DFT results

1. corundum-type gallium oxide, zinc replacing gallium (ZnGa), charge state +1, 2 unpaired electrons: PBEsol zinc–oxygen distance for the 3 closest oxygen neighbors 1.98 Å, interatomic distance r between Zn and its 4th–6th closest O atoms 2.10 Å